[r²SCAN+DMFT at 600 K with no U on the anions] Pb₂YRuO₆ (space group C2/m), double counting: following, bands: r2scan, kelvin: 600, wavelength: 633 (remark: as a metal, which may be false): gap of the paramagnet in DMFT's optics = 0.0 eV, reflectance at 633 nm by DMFT = 24 %, absorption coefficient at 633 nm by DMFT = 13.7 per μm, weight of the conductivity under 0.5 eV by DMFT, as a share of the bands' = 30 %, solar absorptance of a metal's flat surface by DMFT = 75 %, daylight transmittance of a metal's 10 nm film by DMFT = 62 %
[PBEsol+DMFT at 600 K with no U on the anions] FeVO4 (space group P-1), double counting: following, bands: pbesol, kelvin: 600, wavelength: 633: gap of the paramagnet in DMFT's optics = 1.4 eV, reflectance at 633 nm by DMFT = 32 %, absorption coefficient at 633 nm by DMFT = 18.7 per μm, photon energy at which an insulator's absorption reaches 5 per μm by DMFT = 1.5 eV, solar absorptance of a 200 nm film by DMFT = 60 % [measured: FeVO4 (phase I, P-1): band gap = 2.1 eV]
[r²SCAN+DMFT at 600 K with no U on the anions] NiTeO₃ (space group R-3), double counting: following, bands: r2scan, kelvin: 600, wavelength: 633: gap of the paramagnet in DMFT's optics = 3.0 eV, reflectance at 633 nm by DMFT = 13 %, absorption coefficient at 633 nm by DMFT = 0.0 per μm, photon energy at which an insulator's absorption reaches 5 per μm by DMFT = 3.1 eV, solar absorptance of an insulator's 200 nm film by DMFT = 5 %
[r²SCAN+DMFT at 600 K with no U on the anions] Cr3O4 (space group I41/amd), double counting: following, bands: r2scan, kelvin: 600, wavelength: 633: gap of the paramagnet in DMFT's optics = 1.7 eV, reflectance at 633 nm by DMFT = 21 %, absorption coefficient at 633 nm by DMFT = 4.8 per μm, photon energy at which an insulator's absorption reaches 5 per μm by DMFT = 2.0 eV, solar absorptance of an insulator's 200 nm film by DMFT = 39 %
[PBEsol+DMFT at 600 K with no U on the anions] FeMoO4 (space group P-1), double counting: following, bands: pbesol, kelvin: 600, wavelength: 633: gap of the paramagnet in DMFT's optics = 1.2 eV, reflectance at 633 nm by DMFT = 24 %, absorption coefficient at 633 nm by DMFT = 5.7 per μm, photon energy at which an insulator's absorption reaches 5 per μm by DMFT = 1.7 eV, solar absorptance of a 200 nm film by DMFT = 53 %
[r²SCAN+DMFT at 600 K with no U on the anions] trirutile Ta₂VO₆, double counting: following, bands: r2scan, kelvin: 600, wavelength: 633: gap of the paramagnet in DMFT's optics = 1.9 eV, reflectance at 633 nm by DMFT = 18 %, absorption coefficient at 633 nm by DMFT = 0.5 per μm, photon energy at which an insulator's absorption reaches 5 per μm by DMFT = 2.3 eV, solar absorptance of an insulator's 200 nm film by DMFT = 24 %
[PBEsol+DMFT at 600 K with no U on the anions] Mn2PtO6 (space group Pbcn), double counting: following, bands: pbesol, kelvin: 600, wavelength: 633: gap of the paramagnet in DMFT's optics = 1.0 eV, reflectance at 633 nm by DMFT = 34 %, absorption coefficient at 633 nm by DMFT = 21.9 per μm, photon energy at which an insulator's absorption reaches 5 per μm by DMFT = 1.2 eV, solar absorptance of an insulator's 200 nm film by DMFT = 75 %
[r²SCAN+DMFT at 600 K with no U on the anions] Nb₅V₄O₁₂ (space group Pmn2₁), double counting: following, bands: r2scan, kelvin: 600, wavelength: 633: gap of the paramagnet in DMFT's optics = 1.3 eV, reflectance at 633 nm by DMFT = 34 %, absorption coefficient at 633 nm by DMFT = 23.3 per μm, photon energy at which an insulator's absorption reaches 5 per μm by DMFT = 1.4 eV, solar absorptance of an insulator's 200 nm film by DMFT = 66 %
[PBEsol+DMFT at 600 K with no U on the anions] Pr₂Fe₂O₃Te₂ (space group I4/mmm), double counting: following, bands: pbesol, kelvin: 600, wavelength: 633 (remark: 4f levels left out): gap of the paramagnet in DMFT's optics = 1.2 eV, reflectance at 633 nm by DMFT = 27 %, absorption coefficient at 633 nm by DMFT = 2.4 per μm, photon energy at which an insulator's absorption reaches 5 per μm by DMFT = 2.2 eV, solar absorptance of a 200 nm film by DMFT = 38 %
[PBEsol+DMFT at 600 K with no U on the anions] MgFe₂PdO₆ (space group R3), double counting: following, bands: pbesol, kelvin: 600, wavelength: 633: gap of the paramagnet in DMFT's optics = 0.6 eV, reflectance at 633 nm by DMFT = 15 %, absorption coefficient at 633 nm by DMFT = 3.3 per μm, photon energy at which an insulator's absorption reaches 5 per μm by DMFT = 0.8 eV, solar absorptance of a 200 nm film by DMFT = 80 %
[r²SCAN+DMFT at 600 K with no U on the anions] VWO₄ (space group Cmmm), double counting: following, bands: r2scan, kelvin: 600, wavelength: 633 (remark: as a metal, which may be false): gap of the paramagnet in DMFT's optics = 0.0 eV, reflectance at 633 nm by DMFT = 24 %, absorption coefficient at 633 nm by DMFT = 9.4 per μm, weight of the conductivity under 0.5 eV by DMFT, as a share of the bands' = 3 %, solar absorptance of a metal's flat surface by DMFT = 78 %, daylight transmittance of a metal's 10 nm film by DMFT = 63 %
[r²SCAN+DMFT at 600 K with no U on the anions] Cu₂NiTiO₄ (space group C2/c), double counting: following, bands: r2scan, kelvin: 600, wavelength: 633: gap of the paramagnet in DMFT's optics = 1.7 eV, reflectance at 633 nm by DMFT = 27 %, absorption coefficient at 633 nm by DMFT = 4.7 per μm, photon energy at which an insulator's absorption reaches 5 per μm by DMFT = 2.0 eV, solar absorptance of a 200 nm film by DMFT = 40 %
[PBEsol+DMFT at 600 K with no U on the anions] Bi₂Mn₂O₇ (space group Fd-3m), double counting: following, bands: pbesol, kelvin: 600, wavelength: 633: gap of the paramagnet in DMFT's optics = 1.2 eV, reflectance at 633 nm by DMFT = 29 %, absorption coefficient at 633 nm by DMFT = 12.1 per μm, photon energy at which an insulator's absorption reaches 5 per μm by DMFT = 1.6 eV, solar absorptance of an insulator's 200 nm film by DMFT = 60 %